[MACE-MPA-0 (machine-learned potential)] TaW2Ti4V2 (C2/m) (remark: without LO-TO splitting): maximum zone-center phonon frequency (no LO-TO splitting) = 241 cm^-1
[DFT (PBEsol)] Zr5Zn (P4/mmm) (remark: without LO-TO splitting): maximum zone-center phonon frequency (no LO-TO splitting) = 193 cm^-1
[HSE12s] MnIrCoSn (#216) (remark: without LO-TO splitting): maximum zone-center phonon frequency (no LO-TO splitting) = 217 cm^-1
[SevenNet-l3i5 (machine-learned potential)] Nb3Ru4Ge4 (#71) (remark: doubtful: it relaxed to a cell whose proportions differ from the given one's by over 8%; without LO-TO splitting): maximum zone-center phonon frequency (no LO-TO splitting) = 308 cm^-1